a-In–Ga–Zn–O with cation ratio In:Ga:Zn = 1:2:1, Zn atom (bonded to 5 O; 2.48 Å from the defect) at interstitial H (charge -1; as a hydroxyl; nearest metals Ga at 2.4 Å, Zn at 2.5 Å, Zn at 2.5 Å, In at 2.6 Å and Ga at 2.8 Å) by DFT-r2SCAN (remark: such values missed their lab check; a learned potential made the glass; metals trap two of the electrons, and in HSE06 such forms are almost never as stable as charge +1; the sign means little, as η is near 1) => ⁶⁷Zn NQCC (C_Q) -22.1 MHz, asymmetry parameter of the nuclear quadrupole interaction 0.92
diffusion of O along the coincidence interface between Rh(111) and Ti-terminated TiN(111), 16:13 surface unit cells, twist angle 13.9°, in-plane strain in TiN of -0.4% and -0.4% by RPBE (remark: the same calculation in r2SCAN missed its lab check; an idealized interface) => substitutional oxygen energy relative to the most stable oxygen state there 0.44 eV, relative stability of the O interstitial (energy above the lowest-energy O state there) 0.00 eV
β-Si3N4(0001) with 6.0 NH2 and 6.0 NH per nm², Br atom (bonded to Br, and to N of the surface; accepting an H bond from N) of intact adsorbed Br2, coverage 0.67 per nm² by r2SCAN on r2SCAN+rVV10 geometries => ground-state QTAIM charge of Br 0.03 e
a-In–Ga–Zn–O with cation ratio In:Ga:Zn = 4:2:3, O atom (bonded to 3 In and 1 Ga at 1.83 to 2.58 Å), quenched, defect-free, sample ID 3 by DFT-r2SCAN (remark: such values missed their lab check; a learned potential made the glass) => ¹⁷O quadrupolar coupling constant C_Q 3.19 MHz, asymmetry parameter of the nuclear quadrupole interaction 0.79
non-crystalline In-Ga oxide of metal composition In:Ga = 2:1, In atom (neighbours O at 2.09, 2.09, 2.13, 2.20, 2.37 and 2.38 Å; nearest metal Ga at 3.25 Å; 2.84 Å from the defect) at interstitial H (charge 0; as H on metal; nearest metals In at 2.1 Å, Ga at 2.7 Å, In at 2.8 Å, In at 3.2 Å and Ga at 3.2 Å) by HSE06 on r2SCAN geometries (remark: a learned potential made the glass; the structure isn't a minimum in HSE06; this method's Ga and In couplings were 30 to 70% too small in two measured radicals; the isotropic part lacks core polarization; this form is never the stable one in HSE06) => isotropic ¹¹⁵In HFCC -43.9 MHz, ¹¹⁵In hyperfine interaction along the principal axis of weakest coupling -38.1 MHz, principal ¹¹⁵In hyperfine coupling constant of intermediate magnitude -46.4 MHz, principal ¹¹⁵In hyperfine coupling constant of greatest magnitude -47.3 MHz
Cu2O(100) with 5.6 bridging OH per nm² (a model of copper's native oxide), tetrakis(dimethylamido)hafnium adsorbed on a full inhibitor layer of acetylacetone (enol) (bound by Hacac + OH* → C5H7O2* + H2O; 2.8 per nm²), 1.43 nm² cell by optB88-vdW//r2SCAN+rVV10 (remark: not checked against measurements) => energy of molecular adsorption, with negative values meaning bound -0.79 eV
product complex of the gas-phase ligand exchange Pt(MeCp)(CH3)3 + AlH3 → PtH(MeCp)(CH3)2 + AlH2(CH3), spin singlet by r2SCAN-D4//ωB97X-D3(BJ) (remark: not checked against measurements) => ΔH_298 with respect to the isolated reactants -116.6 kJ mol⁻¹
reaction Al(Me-amd)I2* → Al(Me-amd)I* + I* on Al-terminated θ-CuAl2(001), Me-amd: N,N'-dimethylacetamidinate by RPBE//rev-vdW-DF2 (remark: this method puts whole depositions too far uphill) => reaction energy with each species adsorbed separately -0.43 eV
Al2O3 in R-3c, corundum-type structure, in uniaxial strain normal to (0001), lateral lattice held by DFT-r2SCAN => true stress at 1.2% tensile strain 5.98 GPa, true stress at 3% tensile strain 14.5 GPa, true stress at 6% tensile strain 27.7 GPa, true stress at 9% tensile strain 39.6 GPa, true stress at 12% tensile strain 50.2 GPa
Gd-doped polar orthorhombic HfO$_2$ (Pca2₁) with Gd on 6.25% of cation sites and charge-compensating vacancies on 1.56% of O sites, (111) thin film under -2% biaxial strain, one quasirandom Hf$_{30}$Gd$_2$O$_{63}$ supercell by DFT-PBEsol (remark: not checked against measurements; 4f levels left out) => calculated bandgap (counting any defect levels) 3.34 eV
an isolated pair of neutral Sr and Cs atoms, lowest electronic state found, head-on collision, by centre-of-mass energy by scalar-relativistic Hartree-Fock (remark: not checked against measurements) => turning-point distance for a collision energy of 1 eV 3.406 Å, turning-point distance for a collision energy of 3 eV 2.703 Å, turning-point distance for a collision energy of 10 eV 2.138 Å, turning-point distance for a collision energy of 30 eV 1.721 Å, turning-point distance for a collision energy of 100 eV 1.315 Å, turning-point distance for a collision energy of 300 eV 0.985 Å
elementary step SiHBr$_2$* + * → SiBr$_2$* + H* on Mo(111) by harmonic transition-state theory on optB88-vdW//rev-vdW-DF2 (remark: the same calculation in rev-vdW-DF2 missed its lab check on barriers; the path may rise further; only an estimate, as no saddle converged; further bonds break past the saddle) => 200 °C forward rate constant, log10(k/s⁻¹) 11.4, 300 °C forward rate constant, log10(k/s⁻¹) 11.7, 400 °C forward rate constant, log10(k/s⁻¹) 12.0, log10 k$_b$ (s⁻¹ per site, unit coverages) at 300 °C 7.8
reaction SiBr* → Br* + Si* on Si-terminated TiSi(210) (axes b < c < a) by rev-vdW-DF2 (remark: not checked against measurements) => reaction energy with each species adsorbed separately -0.24 eV
h-BN, substitutional carbon impurity at the boron site, at the measured lattice, charge 0, spin 1/2, about C3v symmetry, nucleus: B with 3 N at 1.44 to 1.45 Å, 2.49 Å from the atom with the most spin, mean of 6 alike by DFT-HSE06 (remark: in a test radical the isotropic part was over 25% off the all-electron value) => smallest-magnitude ¹¹B A-tensor principal component 0.96 MHz, ¹¹B principal hyperfine component A$_2$ (intermediate in magnitude) -1.26 MHz, largest-magnitude principal value of A(¹¹B) 5.01 MHz, core polarisation term of the ¹¹B isotropic HFCC -3.16 MHz
a-InGaZnO$_4$ at a low density of 4.75 g/cm³, In atom (bonded to 4 O; 3.39 Å from the defect) at interstitial H (charge -1; as H on metal; nearest metals Zn at 1.7 Å, In at 1.8 Å, Zn at 2.9 Å, In at 3.2 Å and Ga at 3.3 Å) by DFT-r2SCAN (remark: such values missed their lab check, which had only other elements; a learned potential made the glass; usually not the lowest form at this charge; the sign means little, as η is near 1) => indium-115 quadrupolar coupling C_Q 218 MHz, asymmetry parameter of the nuclear quadrupole interaction 0.96
RuAl(110) (clean surface), surface Ru atom (bonded to 6 Al and 4 Ru, and to Si of the adsorbate; 0.1 Å above the adsorbate-free surface's top heavy atom) beside reacted SiH2 (split into SiH (on Ru) and H (on Ru)), 1.00 nm⁻² coverage by r2SCAN ΔSCF on r2SCAN+rVV10 geometries (remark: its lab check passed, but had no case like this; other products may be lower) => Ru 3d5/2 binding energy shift relative to the substrate peak 0.23 eV, initial-state term of ΔE$_B$(Ru 3d5/2) relative to the substrate line 0.20 eV, core-hole screening contribution to the Ru 3d5/2 BE shift relative to the substrate signal 0.03 eV